Computed values

According to r²SCAN, Zr2FeCu (Fm-3m) has a formation energy of -0.07 eV atom⁻¹.